α-cristobalite SiO2(101) with 4.9 single silanols per nm², band of the C-H stretch of CH2 bonded to two C (the lower in wavenumber of 2 such; one mode per cell) at the reacting site after the step Ru(chd)(CO)3 → Ru(chd)(CO)2* + CO (chd = 1,3-cyclohexadiene), 1.6 nm² cell | r²SCAN+rVV10 (remark: not checked against measurements; the product may have lower forms) | out-of-plane IR intensity per cell 4.6 km/mol
bare bixbyite In2O3(111), band of the In-O stretch of O bonded to In and Mo (2 modes per cell) at the reacting site after the step MoO2Cl2 → MoO2Cl* + Cl*, 1.8 nm² cell | PBEsol (remark: not checked against measurements; other bonds also changed, which the equation doesn't show; the product may have lower forms; less sure, as it couples to atoms that were held; rough, from few k-points) | total in-plane IR intensity per cell (both components added) 27 km/mol
hydroxylated α-Al2O3(0001), with 15.3 bridging OH per nm², band of the antisymmetric C-H stretch of CH3 bonded to N (the lower in wavenumber of 2 such; 2 modes per cell) at the reacting site before the step O-H* + O-SiMe2(NMe2)* → (O)2SiMe2* + HNMe2 (earlier: SiMe2(NMe2)2 binds at O-H and loses NMe2 as HNMe2), 1.4 nm² cell | r²SCAN+rVV10 (remark: not checked against measurements) | out-of-plane IR intensity per cell 20 km/mol
pristine Mo(110) slab, band of the B-F stretch of F bonded to B and Mo (one mode per cell) at the reacting site before the step F* + BF2* → BF3 (earlier: BF3 dissociates at its bond to F), computational cell 1.1 nm² in area | PBEsol (remark: not checked against measurements) | out-of-plane IR intensity per cell 39 km/mol
pristine Co(0001) slab, band of the bend of CH bonded to two C (mixed with the bend of CH bonded to two C and two Co; the highest in wavenumber of 3 such; one mode per cell) at the reacting site after the step aniline → NHPh* + H* (aniline dissociates at a bond to H), computational cell 0.8 nm² in area | rev-vdW-DF2 (remark: not checked against measurements; the product may have lower forms) | out-of-plane IR intensity per cell 0.1 km/mol
(0001)-oriented β-Si$_{3}$N$_{4}$ with 6.0 NH$_{2}$ and 6.0 NH surface species per nm², band of the antisymmetric N-H stretch of weakly hydrogen-bonded NH2 bonded to Si (4 modes per cell) at the reacting site before the step N-H* + HfCl4 → N-HfCl3* + HCl, computational cell 1.5 nm² in area | PBEsol (remark: not checked against measurements) | out-of-plane IR intensity per cell 30 km/mol
AlN(10-10), with one NH2 on each top Al and one H on each top N, band of the symmetric N-H stretch of hydrogen-bonded NH2 bonded to Al and Hf (one mode per cell) at the reacting site after the step N-H* + N-Hf(NH2)3* → (N)2Hf(NH2)2* + NH3 (earlier: HfCl4 binds at N-H and loses Cl as HCl, then NH3 replaces the grafted group's Cl with NH2, releasing HCl (three times)), 0.9 nm² cell | PBEsol (remark: not checked against measurements; the product may have lower forms) | out-of-plane IR intensity per cell 0.1 km/mol
Ru(0001) covered by a quarter monolayer of hcp-hollow O in a (2×2) structure, band of the antisymmetric deformation of CH3 bonded to Al (2 modes per cell) at the reacting site after the step AlMe3 → AlMe2* + Me*, computational cell 1.0 nm² in area | r²SCAN+rVV10 (remark: not checked against measurements; the product may have lower forms) | out-of-plane IR intensity per cell 0.2 km/mol
hydroxylated monoclinic HfO$_{2}$($\bar{1}$11) with terminal and bridging OH densities of 2.3 and 2.3 nm⁻² respectively, band of the Hf-O stretch of O bonded to Hf and Si (mixed with the antisymmetric Hf-O stretch of O bonded to three Hf and Si; one mode per cell) at the reacting site after the step O-H* + Si2Cl6 → O-Si(SiCl3)Cl2* + HCl (SiCl3 = trichlorosilyl), computational cell 1.3 nm² in area | rev-vdW-DF2 (remark: not checked against measurements; the product may have lower forms) | out-of-plane IR intensity per cell 18 km/mol
Si$_{0.5}$Ge$_{0.5}$(100), with OH on each dimer's Si and H on its Ge, on alternate sides of the row, band of the bend of GeH bonded to Ge and two Si (2 modes per cell) at the reacting site after the step O-H* + SiMe3(NMe2) → O-SiMe3* + HNMe2, computational cell 1.2 nm² in area | PBEsol (remark: not checked against measurements; one random arrangement of the alloy; the product may have lower forms) | out-of-plane IR intensity per cell 0.4 km/mol
TiN(111) (1 ML NH on the next-layer N sites), band of the N-H stretch of NH bonded to three Ti (12 modes per cell), computational cell 0.9 nm² in area | PBEsol (remark: not checked against measurements; an idealized termination) | out-of-plane IR intensity per cell 9.2 km/mol
H-covered In$_{0.5}$Ga$_{0.5}$P(001) 2×2 surface, band of the P-Zn stretch of Zn bonded to C and P (mixed with the motion of the slab's own bonds; one mode per cell) at the reacting site after the step Zn(CH3)2(g) + H* → ZnCH3* + CH4(g) (at a surface P atom; with one H on each dimer), computational cell 1.3 nm² in area | rev-vdW-DF2 (remark: not checked against measurements; the product may have lower forms) | out-of-plane IR intensity per cell 2.5 km/mol
Si(100)-(2×1) with the dangling bond of each dimer atom saturated by H, band of the Si-H stretch of SiH bonded to three Si (the higher in wavenumber of 2 such; one mode per cell) at the reacting site after the step Si-H* + Hf(MeCp)2Me(OMe) → Si-Hf(MeCp)2(OMe)* + CH4, computational cell 1.2 nm² in area | PBEsol (remark: not checked against measurements; the product may have lower forms; rough, from few k-points) | total in-plane IR intensity per cell (both components added) 12 km/mol
bare hexagonal La$_{2}$O$_{3}$(0001), band of the symmetric Mo-O stretch of O bonded to La and Mo (one mode per cell) at the reacting site after the step MoO2Cl2 → MoO2Cl* + Cl*, computational cell 1.2 nm² in area | PBEsol (remark: not checked against measurements; the product may have lower forms; rough, from few k-points) | total in-plane IR intensity per cell (both components added) 13 km/mol
pristine Ir(111) slab, band of the skeletal bend at CH bonded to two C and Ir (mixed with the skeletal bend at Ir bonded to two C and 9 Ir; bend of CH bonded to two C and Ir; the highest in wavenumber of 3 such; 2 modes per cell) at the reacting site before the step C5H5* + H* → CpH (earlier: CpH dissociates at a bond to H), computational cell 1.0 nm² in area | PBEsol (remark: not checked against measurements) | out-of-plane IR intensity per cell 0.6 km/mol
a-InGaZnO$_{4}$ terminated by OH at an areal density of 6.9 nm⁻², band of the umbrella of CH3 bonded to Al (2 modes per cell) at the reacting site before the step O-H* + O-AlMe2* → (O)2AlMe* + CH4 (earlier: AlMe3 monomer binds at O-H and loses Me as CH4), computational cell 1.2 nm² in area | r²SCAN+rVV10 (remark: not checked against measurements; one small patch, and a learned potential made the glass; noisy force constants) | out-of-plane IR intensity per cell 12 km/mol
Ge(100)-(2×1) with the dangling bond of each dimer atom saturated by H, band of the rock of CH3 bonded to N (mixed with the rock of CH3 bonded to C; the lower in wavenumber of 2 such; 2 modes per cell) at the reacting site after the step Ge-H* + Hf(NEtMe)4 → Ge-NEtMe* + HfH(NEtMe)3, computational cell 1.3 nm² in area | r²SCAN+rVV10 (remark: not checked against measurements; the product may have lower forms) | out-of-plane IR intensity per cell 0.7 km/mol